Computed values

* LaAu3Sc4O12 (Im-3): DFT (r2SCAN) La root mean square displacement (1D RMSD) at 298 K 0.069 Å, Au root mean square displacement (1D RMSD) at 298 K 0.057 Å, Sc root mean square displacement (1D RMSD) at 298 K 0.065 Å, O root mean square displacement (1D RMSD) at 298 K 0.074 Å
* Hf<sub>2</sub>ZrC<sub>2</sub> (R-3m, No. 166): DFT (r2SCAN) Hf root mean square displacement (1D RMSD) at 298 K 0.059 Å, Zr root mean square displacement (1D RMSD) at 298 K 0.056 Å, C root mean square displacement (1D RMSD) at 298 K 0.067 Å